| compound | space group | case | method | remark | result |
|---|---|---|---|---|---|
| ZnAu2Fe | Fm-3m | - | BEEF-vdW | - | density of states within about 0.4 eV of the Fermi level 0.735 states/eV per atom; spin polarisation near the Fermi level -62.11 %; largest spin moment on one atom 2.857 μB; magnetocrystalline anisotropy (positive for an easy axis) 0.000 meV/atom; magnetocrystalline anisotropy per volume (positive for an easy axis) 0.000 MJ/m³; orbital moment of the most magnetic element 0.040 μB |
| Rh3Ti | Pm-3m | Ti-site Lu (Lu_Ti), Lu doping level: 25% | r2SCAN meta-GGA | - | density of states within about 0.4 eV of the Fermi level 0.876 states/eV per atom |
| Zn3SSe2 | P3m1 | - | HSE06 hybrid DFT | - | computed widest gap near the Fermi level 2.556 eV; computed gap between filled and empty levels 2.556 eV |
| La3AlN | R-3m | As substituting for N, 1 in 7 | optPBE-vdW | - | density of states within about 0.4 eV of the Fermi level 0.630 states/eV per atom |
| La2AgSi3 | P-6m2 | (11-20) surface, 4.2 Å film | DFT-LDA | - | density of states within about 0.2 eV of the Fermi level 0.557 states/eV per atom |
| TiNiZnIn | F-43m | neutral Ti-on-Ni antisite, 32-atom cell, from the pure elements | r2SCAN meta-GGA | - | formation energy 0.89 eV |
| NiTa | P4/nmm | - | r2SCAN meta-GGA | - | density of states within about 0.2 eV of the Fermi level 0.503 states/eV per atom; mean Fermi velocity 4.559 10⁵ m/s |
| L12 Fe3Ge | - | Ge-site Ag (Ag_Ge), Ag doping level: 25% | AM05 | - | density of states within about 0.4 eV of the Fermi level 0.684 states/eV per atom; spin polarisation near the Fermi level -40.88 %; net spin moment of the cell 27.42 μB; largest spin moment on one atom 2.315 μB |
| IrHfCa | P4/nmm | - | DFT-LDA | - | density of states within about 0.4 eV of the Fermi level 0.886 states/eV per atom |
| TlGeSbBr6 | P312 | neutral Cu interstitial defect (Cu_i), 27-site supercell, all Δμ = 0 relative to the elemental phases | r²SCAN+D3(BJ) | - | formation energy 2.40 eV |
| KNa2P | Pmmn | (010) surface, 6.4 Å film | r²SCAN+D3(BJ) | - | ionization energy 2.67 eV |
| B5P2AsSb2 | Imm2 | (010) face, 3.4 Å thick | r²SCAN+SOC | - | electron affinity 3.99 eV |
| Ir3CuZn4 | I4/mmm | (100) surface, 8.4 Å film | DFT (PBEsol) | - | density of states within about 0.2 eV of the Fermi level 0.549 states/eV per atom |
| W2VCN2 | P3m1 | neutral C vacancy (Vac_C), 24-atom host supercell | DFT (PBEsol) | - | density of states within about 0.4 eV of the Fermi level 0.401 states/eV per atom |
| AlCoRuTa | F-43m | Co-site Ni (Ni_Co), 1-in-8 replacement | r2SCAN meta-GGA | - | density of states within about 0.4 eV of the Fermi level 0.377 states/eV per atom; spin polarisation near the Fermi level 83.38 %; net spin moment of the cell 9 μB; largest spin moment on one atom 1.278 μB |
| AlCoIrTi | P4mm | neutral Ir vacancy (V_Ir), 32-site supercell, all Δμ = 0 relative to the elemental phases | HSE06 hybrid DFT | doubtful: it includes the strain energy of another functional's geometry | formation energy 1.65 eV |